Task: estimate the r²SCAN result for an extra La atom in amorphous Ti47N33O20 (relaxed from the largest voids, mean over sites) (remark: this method missed its lab check; a learned potential made the glass; other atoms move most in some hops; the glass settled further at some sites; single hops understate the barrier to diffusion).
Answer: lowest single-hop migration barrier 1.72 eV and insertion energy at the transition state of the easiest hop, with respect to bulk La 0.63 eV

Task: estimate the r2SCAN + T-matrix and Boltzmann transport result for platinum incorporated on the gallium sublattice in ZnInGaO4 (indium gallium zinc oxide) (No. 160) (ordered model, charge -1, Pt relaxed off the site, no free-carrier scattering, 1e20 defects/cm³) (remark: this method missed its lab check on dopants that give free carriers; the defect's scattering is probably a little low; the real, disordered material conducts heat much less well).
Answer: average rate of phonon scattering by defects at 0.5 THz from bond-stiffness changes alone 0.035 ns⁻¹, average rate of phonon scattering by defects at 1 THz from bond-stiffness changes alone 0.63 ns⁻¹, average rate of phonon scattering by defects at 1.5 THz from bond-stiffness changes alone 3.9 ns⁻¹, average rate of phonon scattering by defects at 2 THz from bond-stiffness changes alone 20 ns⁻¹, average rate of phonon scattering by defects at 3 THz from bond-stiffness changes alone 60 ns⁻¹ and average rate of phonon scattering by defects at 4 THz from bond-stiffness changes alone 56 ns⁻¹

Q: What does optB86b-vdW on r2SCAN geometries give for Ga migration by the vacancy mechanism in PtAl2 (Fm-3m) (on Al's site, paired with a vacancy of Al) (remark: not checked against measurements)?
A: The Eb(solute–vacancy), with Eb > 0 for attraction is 0.07 eV.

Task: estimate the r2SCAN molecular dynamics result for the recoil ejection of Cl from the surface of monoclinic HfO2(-111) after chlorination, with terminal and bridging Cl densities of 2.3 and 6.9 per nm² (kick along the outward normal to the Cl atom, which has 3 Cl-Hf bonds to the surface and lies 0.47 Å below the highest atom, 1.31 nm² cell at 0 K, one trajectory after a recoil of 5.999 eV) (remark: the fragment may still share charge with the slab where its flight was stopped).
Answer: restoring force on Cl at 9.34 fs 2.15 eV/Å, restoring force on Cl at 19.93 fs 2.17 eV/Å, restoring force on Cl at 32.05 fs 1.71 eV/Å, restoring force on Cl at 43.55 fs 1.33 eV/Å, restoring force on Cl at 59.26 fs 0.92 eV/Å and restoring force on Cl at 76.92 fs 0.56 eV/Å

Task: estimate the r2SCAN on HSE06 geometries result for palladium incorporated on the silicon sublattice in beta-silicon nitride (charge -1, spin 3/2, about Cs symmetry, nucleus: Si with 4 N at 1.68 to 1.75 Å, 2.96 Å from the atom with the most spin) (remark: the ground state is unsure).
Answer: spin-up minus spin-down electron count in the atom's Voronoi cell 0.011 electrons

Task: estimate the LAK on r2SCAN geometries result for an In atom (bonded to 5 O; 3.75 Å from the defect) at an O vacancy (charge 0; the missing O was bonded to 4 In; nearest metals In at 2.0 Å, In at 2.1 Å, In at 2.5 Å, In at 2.7 Å and Ga at 3.4 Å) in amorphous 4:1:1 indium-gallium-zinc oxide (remark: such values missed their lab check, which had only other elements; a learned potential made the glass).
Answer: ¹¹⁵In NMR quadrupolar coupling parameter C_Q -228 MHz

Q: What does r²SCAN give for cobalt incorporated on the rhodium sublattice in RhSi (rhodium silicide) (No. 62) (remark: not checked against measurements)?
A: The solution energy of Co relative to bulk Co and bulk Rh is 1.02 eV.

Q: What does HISS give for an O vacancy with added F near the interface of Al2O3 on As-terminated In0.5Ga0.5As(001) (2.8 Å into the amorphous Al2O3 from interface 1, the upper As-terminated (001) face of In0.5Ga0.5As against Al2O3) (remark: one site in one model; not checked against measurements)?
A: The E_bind(F) (relative to the isolated atom, εF at the VBM of In0.5Ga0.5As, positive if exothermic) is 6.55 eV, the F binding energy relative to the gas-phase atom (positive when bound, EF midway between the VBM and CBM of In0.5Ga0.5As) is 6.13 eV and the fluorine binding energy referenced to the isolated atom in the n-type limit (Fermi energy at the CBM of In0.5Ga0.5As, positive if favorable) is 5.71 eV.

Q: What does harmonic transition-state theory on rev-vdW-DF2 give for CH3CH* + O* -> CH3C* + OH* on Rh (100) (remark: this method missed its lab check on barriers)?
A: The log₁₀(k1/s⁻¹), forward step, per site with θ = 1 for each adsorbed reactant, T = 200 °C is 6.2, the log₁₀(k1/s⁻¹), forward step, per site with θ = 1 for each adsorbed reactant, T = 300 °C is 7.3, the log₁₀(k1/s⁻¹), forward step, per site with θ = 1 for each adsorbed reactant, T = 400 °C is 8.0 and the base-10 logarithm of the per-site reverse rate constant in s⁻¹ at 300 °C and unit coverages is 0.3.

Task: estimate the rev-vdW-DF2 result for O loss from RuO4* to give RuO3* and O* on the Al-terminated (100) facet of RuAl already carrying 16.7 H adatoms per nm² (1.07 nm² cell) (remark: this method missed its lab check on clean surfaces' barriers; the surface itself rearranges; the layer rearranges into a higher form than its reference, and a lower one may exist; the saddle has no imaginary mode on a rigid slab).
Answer: forward barrier Ea,fwd, referenced to the adsorbed reactant 0.94 eV

Task: estimate the HSE06 result for the zirconium-oxygen pair (Zr_La–O_i) in hexagonal lanthana (No. 164) (charge 0, spin 1/2, about Cs symmetry, nucleus: O with 1 Zr at 2.02 Å, 1 O at 2.12 Å and 2 La at 2.47 Å, part of the defect, 2.12 Å from the atom with the most spin) (remark: this charge is never the stable one).
Answer: integrated p spin density inside the atomic PAW sphere 0.385 electrons

Q: What does r2SCAN-D4/SMD//B3LYP-D4 with 12 explicit outer waters give for the aqueous equilibrium [Co(C2H3O2)2(H2O)4] + C2H3O2⁻ ⇌ [Co(C2H3O2)3(H2O)3]⁻ + H2O (ligand, in any protonation state: acetate) (remark: the same calculation in ωB97M-V/SMD missed its lab check; the method's mean absolute error on like measurements is 2.9 log units)?
A: The log10 of the complex formation constant at 25 °C is 1.4.

Q: What does r2SCAN molecular dynamics give for the recoil ejection of Ti(OH) from the surface of hydroxylated anatase TiO2(001), with 4.7 terminal OH per nm² (kick along the outward normal to the group Ti(OH) as a whole, which has 4 Ti-O bonds to the surface and whose Ti lies 2.25 Å below the highest atom, 1.28 nm² cell at 0 K) (remark: not checked against measurements)?
A: The estimated outward kinetic energy of the ejected TiO(OH) after a recoil of 16.73 eV is 0.84 eV and the estimated outward kinetic energy of the ejected TiO(OH) after a recoil of 24.38 eV is 8.95 eV.

Q: What does ωB97M-V/SMD//B3LYP-D4 with 12 explicit outer waters plus a DLPNO-CCSD(T) correction found without them give for the formation of neutral [Pd(SO4)(H2O)3] and H⁺ from the [Pd(HSO4)(H2O)3]⁺ cation in water (ligand, in any protonation state: sulfate) (remark: the same calculation in ωB97M-V/SMD missed its lab check; the method's mean absolute error on like measurements is 1.9 log units; a species often fell apart among outer waters)?
A: The ionisation constant pKa at 25 °C is -6.6.

Task: estimate the HSE06 result for the aluminum-vacancy pair (Al_Zr–v_O) in monoclinic zirconium dioxide (No. 14) (charge +2, spin 1/2, on the O site with 3 Zr at a mean 2.09 Å, about C1 symmetry, nucleus: Zr with 6 O at 2.02 to 2.22 Å, 2.15 Å from the atom with the most spin) (remark: the isotropic part lacks core polarization).
Answer: Zr-91 spin-dipolar hyperfine constant A_dip (A∥ = A_iso + 2A_dip) 0.54 MHz

Q: What does r2SCAN+rVV10 give for a C atom (bonded to H and 2 C, and to Ga of the surface; one of 2 alike) of intact adsorbed MgCp2 on bare GaN(10-10) (coverage 1.01 per nm²) (remark: partly dissociated, with a bond stretched by over 18%)?
A: The d_C-H is 1.10 angstrom, the length of the shortest carbon–carbon bond is 1.43 angstrom, the largest bonded C–C distance is 1.44 angstrom, the r(C_ads–Ga_surf) is 2.21 angstrom and the Δz above the uppermost heavy atom of the adsorbate-free surface is 1.9 angstrom.

Task: estimate the r²SCAN result for calcium-doped wurtzite ZnS (41.7% of cation sites) (stress-free, one quasi-random Zn28Ca20S48 cell) (remark: not checked against measurements).
Answer: c-axis longitudinal acoustic velocity with piezoelectric stiffening 4.91 km s⁻¹

Q: What does PBE0-D3(BJ)//ωB97X-D3(BJ) give for the reactant-side complex (gas-phase protolysis, MoOCl4 + PH3 → MoO(PH2)Cl3 + HCl) (singlet) (remark: not checked against measurements)?
A: The H_rel (298 K, separated reactants as zero) is -40.6 kJ mol⁻¹.

Q: What does LC-ωPBE-D3(BJ)/SMD//B3LYP-D4 give for the aqueous oxidation of the Si-Si bond of SiH2(NH2)-SiH3 (a cluster model of silicon-rich nitride) by peracetic acid (3 further explicit waters, etchant at 1 mol/L, multistep oxidation) (remark: this method missed its lab check; no saddle was found, so a constrained structure stands in for it)?
A: The ΔG‡(TS1) vs. separated reactants (Si–O formation, 25 °C) is 22.5 kJ mol⁻¹.

Q: What does PBEsol on HSE06 geometries give for an interstitial magnesium atom in c-silicon (charge +1, spin 1/2, about Td symmetry, nucleus: Si with 4 Si at 2.35 to 2.36 Å, 9.74 Å from the atom with the most spin, mean of 12 alike) (remark: probably depends on the cell's size; sensitive to the k-mesh; the isotropic part lacks core polarization)?
A: The ²⁹Si a_iso is -3.62 MHz and the anisotropic HF interaction constant b for ²⁹Si (defined by A∥ = a + 2b) is -0.23 MHz.

Q: What does HSE06 give for the silicon-vacancy pair (Si_Ga–v_P) in zinc-blende gallium phosphide (No. 216) (charge +1, spin 1/2, about Cs symmetry, nucleus: P with 1 Si at 2.29 Å and 3 Ga at 2.39 Å, 2.29 Å from the atom with the most spin, mean of 2 alike) (remark: this charge is never the stable one)?
A: The spin-up minus spin-down electron count in the atom's Voronoi cell is 0.049 electrons, the s contribution to the site's PAW-sphere spin magnetisation is 0.003 electrons, the integrated p spin density inside the atomic PAW sphere is 0.021 electrons and the d-projected spin magnetization within the atom's PAW sphere is 0.003 electrons.

Task: estimate the PBEsol on HSE06 geometries result for N on O's site in ZrSiO4 (I41/amd) (charge +3, spin 1, about C1 symmetry, nucleus: O with 1 N at 1.29 Å, 1 Si at 1.77 Å and 1 Zr at 2.71 Å, 1.29 Å from the atom with the most spin) (remark: this charge is never the stable one; a lower, rearranged state exists).
Answer: isotropic hyperfine interaction with the oxygen-17 nucleus -8.43 MHz, ¹⁷O anisotropic hfi parameter (A∥ − a)/2 13.8 MHz, CQ(¹⁷O) -8.88 MHz and spin-up minus spin-down electron count in the atom's Voronoi cell 0.321 electrons

Q: What does r²SCAN give for the Cu_Ru-N_i pair in Ru (ruthenium) (No. 194) (96-site supercell)?
A: The distance between the copper and nitrogen atoms in the most energetically favorable arrangement found is 2.02 angstrom.

Task: estimate the r2SCAN+rVV10 result for SF6/monolayer WS2, freestanding (coverage 0.72 per nm², intact).
Answer: net Bader charge of the adsorbate -0.02 e and vacuum energy level shift on adsorption -0.03 eV

Q: What does HSE06 on r2SCAN geometries give for an additional ruthenium atom in the amorphous SrTiO3 matrix (charge 0, mean over cells' lowest sites) (remark: not checked against measurements; a learned potential made the glass)?
A: The formation energy with μ_Ru set to the energy of an isolated Ru atom is -2.85 eV.

Task: estimate the r2SCAN on HSE06 geometries result for the gallium-sodium pair (Ga_Mg–Na_Mg) in B1 magnesium oxide (charge -1, spin 1/2, about C2v symmetry, nucleus: O with 5 Mg at 2.05 to 2.12 Å and 1 Ga at 2.19 Å, 2.19 Å from the atom with the most spin, mean of 2 alike) (remark: this charge is never the stable one; in a test radical the isotropic part was over 25% off the all-electron value).
Answer: isotropic hyperfine interaction with the oxygen-17 nucleus -121 MHz and ¹⁷O anisotropic hfi parameter (A∥ − a)/2 -10.3 MHz

Task: estimate the PBE0-D3(BJ)//ωB97X-D3(BJ) result for the reactant complex of the gas-phase oxidative addition Pt(acac)2 + N2H4 → Pt(acac)2(NH2)2 (singlet; acac: acetylacetonate) (remark: not checked against measurements).
Answer: H_rel (298 K, separated reactants as zero) -25.6 kJ mol⁻¹

Task: estimate the r²SCAN result for an additional rhodium atom in the amorphous Si2N2O matrix (charge 0, mean over cells) (remark: not checked against measurements; a learned potential made the glass; the guest binds to a flaw of the glass in some cells; a lower path may be missing).
Answer: overall barrier to travel 10 Å from the most stable position 2.42 eV

Q: What does TASK on r2SCAN geometries give for Si (Fd-3m) with Se on 1.56% of the Si sites (7.7×10²⁰ cm⁻³) (periodic array of neutral dopants, at the undoped r2SCAN lattice, no spin-orbit coupling) (remark: not checked against measurements; its carriers are neither clearly free nor bound)?
A: The calculated mean energy of the in-gap dopant band (VBM = 0) is 0.98 eV, the calculated E_min − E_VBM for the impurity band in the gap is 0.52 eV, the calculated E_top − E_VBM for the impurity band in the gap is 1.16 eV, the occupancy of the in-gap impurity band is 93 %, the in-gap IB weight on Se is 14 % and the projection of the in-gap impurity band onto the atoms adjacent to Se is 37 %.

Task: estimate the ωB97X-D3(BJ) result for the transition state of the gas-phase abstraction Al(CH3)3 + O → Al(CH2)(CH3)2 + OH (triplet path).
Answer: α minus β electron population on the first reactant's atoms 1.40

Q: What does binary-encounter-Bethe (BEB) theory on Hartree-Fock orbitals with an ωB97M-V threshold give for gaseous CClBr2I (name: dibromochloroiodomethane) (remark: this method missed its lab check)?
A: The peak electron-impact total ionization cross section (TICS) is 17.2 Å².

Task: estimate the HSE06-D3(BJ)//r2SCAN+rVV10 result for the reaction Co* + 2 Cl* + 2 NH3(g) → CoCl2(NH3)2(g) at the added Co atom (originally bonded to 4 Cl) on CoCl2(10-14) with one added CoCl2 unit (1.49 nm² cell) (remark: not checked against measurements; another spin state is close in energy).
Answer: overall ΔE per removed atom -0.88 eV